Computed values

| compound | case | theory | remark | result |
|---|---|---|---|---|
| monolayer SnSe (SnS type) | at +2% biaxial strain, in a form with the cell's two metals shifted opposite ways, on the polar form's lattice | DFT (r2SCAN) | not checked against measurements | energy relative to the polar phase 98.24 meV per 4-atom cell |
| pristine (-111) facet of m-ZrO2 | C atom (bonded to H, N and C; one of 2 alike) of intact adsorbed pyridine, adsorbed at a surface density of 0.75 × 10¹⁴ per cm² | HSE06 ΔSCF on r2SCAN+rVV10 geometries | not checked against measurements | core-level C 1s binding-energy shift (relative to C bonded to H, N and C in gaseous pyridine) 0.05 eV |
| a-InGaZnO (In:Ga:Zn = 1:3:6) | O atom (neighbours Ga at 1.82 Å (which has 3 O), Zn at 1.88 Å (3 O), Zn at 1.90 Å (4 O); 2.79 Å from the defect) at an O vacancy (charge +1; the missing O was bonded to 2 Ga and 1 Zn; nearest metals Ga at 1.7 Å, Ga at 1.7 Å, Zn at 2.0 Å, Zn at 3.1 Å and Zn at 3.5 Å) | DFT (r2SCAN) | a learned potential made the glass; this form is never the stable one in HSE06 | N_s↑ − N_s↓ in the atom's PAW sphere 0.007 electrons; atomic p spin population (PAW sphere) 0.048 electrons |
| *CH3CH2CH2 → *CH3CH2CH + *H on the Co/Si-terminated CoSi(100) facet | - | RPBE//rev-vdW-DF2 | not checked against measurements | ΔE_rxn (species adsorbed separately) 0.40 eV |
| a-InGaZnO (In:Ga:Zn = 2:1:1) | Zn atom (bonded to 4 O; 2.35 Å from the defect) at interstitial H (charge -1; as H on metal; nearest metals In at 1.7 Å, Zn at 2.3 Å, Ga at 3.0 Å, In at 3.4 Å and In at 3.4 Å) | LAK on r2SCAN geometries | such values missed their lab check; a learned potential made the glass; usually not the lowest form at this charge | ⁶⁷Zn C_Q -21.8 MHz |
| bare Ru(0001) | reaction C2F3O2* → C2F3O* + O* at a full inhibitor layer of CF3COOH (bound by CF3COOH → C2O2F3* + ½ H2; 6.3 per nm²), 1.57 nm² cell | transition-state theory on rev-vdW-DF2//r2SCAN+rVV10 | r2SCAN+rVV10 missed its lab check on layers' densities and losses; the products may lie far above their lowest places | log10(k_−1/s⁻¹) for the reverse step at 250 °C 9.8 |
| H-terminated Si(111) (one H per surface Si atom) | band of the rock of CH3 bonded to C (mixed with the C-C stretch of CH3 bonded to C; rock of CH3 bonded to N; the lower in wavenumber of 2 such; 3 modes per cell) at the reacting site after the step Si-H* + Hf(NEtMe)4 → Si-Hf(NEtMe)3* + HNEtMe, computational cell 1.2 nm² in area | r2SCAN+rVV10 | not checked against measurements; this method's intensities are noisy on Si and Ge, and weak ones by twofold or more; the product may have lower forms | out-of-plane IR intensity per cell 4.1 km/mol |
| O2* dissociation to 2 O* on CH2CHCH2/Rh(111) at a coverage of 2.0 CH2CHCH2/nm² | slab area 1.01 × 10⁻¹⁴ cm² per cell | optB88-vdW//rev-vdW-DF2 | the same calculation in rev-vdW-DF2 missed its lab check on clean surfaces' barriers; the clean surface's value is doubtful | ΔE_a,app (covered − clean), with gas-phase reference states -0.18 eV |
| InGaZnO4 (amorphous, low density, 5.24 g/cm³) | Zn atom (neighbours O at 1.92, 1.92, 2.04 and 2.22 Å; nearest metal Zn at 2.95 Å), defect-free, melt-quenched sample 2 | LAK ΔSCF on r2SCAN geometries | not checked against measurements; a learned potential made the glass | zinc 2p core-level binding energy minus its mean value in the film without defects 0.14 eV |
| amorphous Al2O3 with 7.2 OH/nm² | reaction C3H7O* + H* → iPrOH at a full inhibitor layer of isopropanol (bound by iPrOH + OH* → C3H7O* + H2O; 3.6 per nm²), 1.11 nm² of surface per supercell | optB88-vdW//r2SCAN+rVV10 | r2SCAN+rVV10 missed its lab check on layers' densities and losses; one patch of a glass that a learned potential made; the slab has a lower form | energy barrier 0.79 eV; reaction energy to the adsorbed products 0.33 eV; energy of reaction to the separated products 1.56 eV; ΔE_des (gaseous product) 1.22 eV |
| gaseous In(acac) | name: (acetylacetonato)indium | B2GP-PLYP-D3(BJ)//ωB97X-D3(BJ) | not checked against measurements | vertical ionization energy 8.50 eV; adiabatic ionization energy (AIE) 7.86 eV |
| gas-phase reaction Sr(OtBu)2 → Sr(OtBu) + OtBu | - | CCSD(T)//PBE0-D3(BJ) | not checked against measurements | reaction enthalpy for bond cleavage at 298 K 395.0 kJ/mol |